DFT results

Calculations on the Sc–Nb complex (ScHf–NbHf) in monoclinic hafnium oxide (P2$_1$/c) (charge 0, atom: Sc with 7 O at 2.06 to 2.27 Å, part of the defect) with HSE06 ΔSCF on r²SCAN geometries (remark: such values missed their lab check, which had only other elements) yield a Sc 2p core-level binding energy shift relative to substitutional Sc on the Hf site in charge state -1 of 0.34 eV.

With PBEsol ΔSCF on r²SCAN+rVV10 geometries, we obtain for a surface C atom (bonded to 3 H, and to C of the adsorbate; 0.1 Å above the adsorbate-free surface's top heavy atom) beside reacted CF3COOH (turned into C3H4F3O2 (with CH3 from the slab, on Si)) on amorphous SiO$_2$ bearing 2.1 trimethylsiloxy (OSiMe3) groups and 2.1 OH per nm² (coverage 0.69 per nm²) (remark: its lab check passed, but had no case like this; one small patch, and a learned potential made the glass; the surface is metastable, as it has a lower form; other products may be lower) a binding energy E$_b$ of the carbon 1s level with respect to the vacuum level of the surface without adsorbates (calibrated to one measured line) of 289.87 eV.